DFT results

| compound | space group | method | result |
|---|---|---|---|
| (10-10) DyPt2In surface | P6_3/mmc | PBEsol | surface energy 1.46 J/m^2 |
| (01-12) Sc4Pd3In surface | R-3m | r2SCAN | work function 3.35 eV |
| (100) Zr2Ta3Ga2Ge2 surface | P2_1/c | r2SCAN | work function 4.72 eV |
| Mg3Nb2O8 | C2/m | HSE06 | calculated minimum direct energy gap 5.95 eV |